Calculated properties

Compound; Symmetry; System; Functional; Remark; Result; lab value
Ta2W3Mo3; Pmm2; -; hybrid DFT (HSE06); -; density of states within about 0.4 eV of the Fermi level 0.370 states/eV per atom; -
RhPt2Zn4; I4/mmm; neutral Rh-on-Zn antisite, 28-atom cell, from the pure elements; MS-B86bl; doubtful: it includes the strain energy of another functional's geometry; formation energy 1.63 eV; -
Pt₄Co₅; -; (110) film, ~11 Å thick ({100} of the parent cubic lattice), outermost Co replaced by Cu; DFT (PBEsol); -; "mean distance to the nearest neighbour 2.499 Å; height between the outermost atoms 9.032 Å; distance from a replaced site to the nearest atom of the rest of the film 2.515 Å"; -
tetragonal Si₇C; I4̄2m; -; DFT (r2SCAN); -; "calculated widest gap near the Fermi level 0.577 eV; calculated gap between filled and empty levels 0.577 eV"; -
triclinic SnPb₂SeTe₂; P1; point defect Pb_Sn⁰ (next to 1 Se and 5 Te), 24 atoms/cell; r²SCAN0+SOC; doubtful: the cells may differ in a second way, such as a distortion that only some of them made, so their differences needn't come from the stated change; "calculated widest gap near the Fermi level 0.270 eV; calculated gap between filled and empty levels 0.270 eV"; -
Nb3MoCo8; P3m1; Cu substituting for Co (site 4 of 4), 12.5% Cu; DFT (r2SCAN); -; "lattice constant a 4.780 Å; lattice constant c 7.806 Å; mean distance from the doped site to its 6 nearest neighbours 2.418 Å; change in volume per atom 0.600 %"; -
cubic silver tetracyanoborate (AgBC₄N₄); P4̄3m; point defect Zn_Ag, doped with 25% zinc; v2-sregTM; -; "net spin moment of the cell 0.989 μB; largest spin moment on one atom 0.051 μB"; -
CaSnSe2; P4/mmm; -; PBEsol+D3(BJ); -; "shear modulus (Hill average) 30.95 GPa; Young's modulus (Hill average) 79.06 GPa; elastic constant C11 103.8 GPa; elastic constant C12 60.86 GPa; elastic constant C13 12.49 GPa; elastic constant C33 153.0 GPa"; -
RuRh2Ga3; P-3m1; neutral Ru vacancy, 36-atom cell; DFT (r2SCAN); -; density of states within about 0.4 eV of the Fermi level 0.265 states/eV per atom; -
monoclinic CoFCl; P2₁/m; sheet, 2-layer; DFT (r2SCAN); -; electron effective mass 6.81 electron masses; -
tetragonal triiron tetraoxide (Fe₃O₄); I4₁/amd; -; DFT (PBEsol); doubtful: a reported test of magnetic order or of stability may not show what is said of it; largest spin moment on one atom 3.357 μB; Fe3O4 (Fd-3m): ordered moment = 3.82 μB (for Fe, A site, polarized neutron diffraction)
V4AgTe8; F-43m; -; MACE-MPA-0 (machine-learned potential); -; "longitudinal speed of sound in a polycrystal 3.260 km/s; transverse speed of sound in a polycrystal 1.723 km/s; elastic Debye temperature 192.4 K"; -
tetragonal CuMg₇O₈; P4/mmm; point defect Mg_Cu⁰, 64-atom supercell, referenced to the pure elements; hybrid DFT (HSE06); doubtful: it includes the strain energy of another functional's geometry; formation energy -5.18 eV; -
Li2LaBiSe4; P2/m; Sb substituting for Se (next to 2 Bi, 1 La and 3 Li), 1 in 16; BLYP; doubtful; "net spin moment of the cell 0.005 μB; largest spin moment on one atom 0.001 μB"; -
(0 0 1)-oriented cubic WSTe surface; F4̄3m; film thickness 10.2 Å; r²SCAN+D3(BJ); -; work function 4.82 eV; -
rock-salt SrO; Fm-3m; Br substituting for O, 1 in 16; DFT (r2SCAN); doubtful: the moment doesn't fit the electron count, so bands are partly filled on this k-mesh; "calculated widest gap near the Fermi level 3.510 eV; calculated gap between filled and empty levels 0.000 eV"; undoped SrO (Fm-3m): band gap = 5.8 eV